First-principles data

When the tantalum niobium tungsten carbide Ta2NbWC3 in R3m is calculated with r2SCAN, the N(E) within ~0.2 eV of EF is 0.340 states/eV per atom.
When Fe_Si in tribarium silicate (Ba3SiO5) in I4/mcm (1 in 4) is calculated with mBEEF, the total magnetization of the cell is 4 μB and the max. atomic spin moment ms is 3.174 μB.
When PtS2Cl2 in C2/m is calculated with vdW-DF2, the electron effective mass m* is 0.97 m₀.
When V_Y× in intermetallic LaYCu2 in P4/mmm (32-atom cell) is calculated with r2SCAN, the average displacement of first-nearest-neighbor atoms away from the defect site is 0.243 Å and the largest atomic shift in the host crystal is 0.275 Å.
When the (110) face of intermetallic VMoFe2 in P4/mmm (3.9 Å film) is calculated with BLYP+SOC (remark: doubtful), the magnetic moment per atom is 0.26 μB per atom.
When V_O× (site 1 of 2) in lithium iron titanium oxide LiFeTi2O6 in R3 (40-atom cell) is calculated with r2SCAN (remark: not the ground state), the average displacement of first-nearest-neighbor atoms away from the defect site is 0.191 Å and the largest atomic shift in the host crystal is 0.384 Å.
We ran HSE06 on CsVN2 in Fd-3m and found that its electron effective mass m* is 0.28 m₀.
We ran LDA on a neutral Se vacancy (site 4 of 4) in NbMo3Se8 in P-6m2 (36-atom cell) and found that its N(E) within ~0.4 eV of EF is 0.302 states/eV per atom.
We ran LDA on the (010) face of ordered Mg0.5Cd0.5S in Pmmn (15.9 Å film) and found that its calculated smallest valence-to-conduction band gap at the same k-point is 1.195 eV.
We ran r2SCAN on intermetallic Fe3Pt4Cu in P4/mmm and found that its N(E) within ~0.4 eV of EF is 0.582 states/eV per atom, its spin polarization P close to the Fermi level is -44.63 % and its max. atomic spin moment ms is 3.213 μB.
We ran LDA on a two-dimensional (2D) nanosheet of zirconium tin selenide ZrSnSe4 in Cmc21 (2 layers) and found that its electron effective mass m* is 0.48 m₀.
When the tin tungsten selenide SnWSe4 in P2/m is calculated with HLE17, the N(E) within ~0.4 eV of EF is 0.476 states/eV per atom.
When the (010) face of gallium germanide Ga5Ge in Cmmm (17.9 Å film) is calculated with SG4 (remark: doubtful: it includes the strain energy of another functional's geometry), the surface energy is 0.79 J/m2.
When Bi4Se3SCl4 in Pm is calculated with PET-OMat-S+D3(BJ) (machine-learned potential), the bulk modulus B is 25 GPa.
When the (11-20) face of intermetallic Co2PtNiCu4 in P3m1 (5.1 Å film) is calculated with r2SCAN, the avg. NN distance rNN is 2.406 Å, the slab thickness between the outermost nuclei is 4.199 Å and the minimum interatomic distance is 2.303 Å.
We ran HSE03 on Cd4ZnS4Te in Imm2 and found that its calculated band gap is 1.09 eV.